bismuth sulphide [P21/m] (lattice fixed to that of Bi2Se3) was studied in r2SCAN meta-GGA, where its average nearest-neighbor distance ⟨dNN⟩ equals 2.699 Å and its average S-site bond length (first coordination sphere) equals 2.903 Å. Within GGA-PBEsol, Co3 Ti2 [I4/mmm] (lattice fixed to that of Fe2Co3) is found to have an average nearest-neighbor distance ⟨dNN⟩ of 2.364 Å and a ⟨dNN⟩ (Ti site, 8-fold coordination) of 2.402 Å. Within r2SCAN meta-GGA, stannite Cu2MnSnS4 [I-42m] (+1.5% biaxial strain in the (110) plane, other dimensions held) is found to have an average nearest-neighbor distance ⟨dNN⟩ of 2.357 Å, a minimum distance from Cu to its nearest neighbors of 2.327 Å and a longest Cu bond length in the first coordination shell of 2.331 Å. Br1 K2 O6 Y1 [Fm-3m] (lattice fixed to that of K2YO6I) was studied in r2SCAN meta-GGA, where its average nearest-neighbor distance ⟨dNN⟩ equals 2.086 Å and its ⟨dNN⟩ (Br site, 6-fold coordination) equals 1.819 Å. Within r²SCAN+D3(BJ), 2H-tungsten(IV) selenide [P63/mmc] (strained +3% in shear between [11-20] and [0001]) is found to have an average nearest-neighbor distance ⟨dNN⟩ of 2.527 Å, a minimum distance from Se to its nearest neighbors of 2.527 Å and a longest Se bond length in the first coordination shell of 2.530 Å. Within r²SCAN+rVV10, S2 Sn1 Zn1 [R3m] ((0001) in-plane biaxial strain of +1.5%, no out-of-plane cell relaxation) is found to have an average nearest-neighbor distance ⟨dNN⟩ of 2.437 Å, a minimum distance from S to its nearest neighbors of 2.263 Å and a longest S bond length in the first coordination shell of 2.611 Å. Mg1 Mn2 Se2 Te1 [Imm2] (lattice fixed to that of MgZn2Se2Te) was studied in HSE06 hybrid DFT, where its average nearest-neighbor distance ⟨dNN⟩ equals 2.542 Å and its ⟨dNN⟩ (Mn site, 4-fold coordination) equals 2.561 Å. Within r2SCAN meta-GGA, Al3 Ba1 Si1 [I4mm] (lattice fixed to that of BaGa3Si) (remark: doubtful: two programs disagree under PBEsol) is found to have an average nearest-neighbor distance ⟨dNN⟩ of 2.741 Å. Within r2SCAN meta-GGA, TiTaNbRh [F-43m] (on the lattice of TiTaMoRh) is found to have an average nearest-neighbor distance ⟨dNN⟩ of 2.727 Å and a ⟨dNN⟩ (Nb site, 8-fold coordination) of 2.727 Å. Cd1 Hg1 Mn2 Te4 [P3m1] (lattice fixed to that of CdHgZn2Te4) was studied in HSE06 hybrid DFT, where its average nearest-neighbor distance ⟨dNN⟩ equals 2.744 Å and its ⟨dNN⟩ (Mn site, 4-fold coordination) equals 2.728 Å. Ba5 O15 V4 [P-3m1] (lattice fixed to that of Ba5Nb4O15) was studied in r2SCAN meta-GGA, where its average nearest-neighbor distance ⟨dNN⟩ equals 2.022 Å and its average V-site bond length (first coordination sphere) equals 1.869 Å. Al3 As3 Ga1 Sb1 [R3m] (under uniaxial strain of -3.6% in the [1-100] direction, other dimensions fixed) was studied in r2SCAN meta-GGA, where its average nearest-neighbor distance ⟨dNN⟩ equals 2.449 Å, its minimum distance from As to its nearest neighbors equals 2.431 Å and its longest As bond length in the first coordination shell equals 2.465 Å.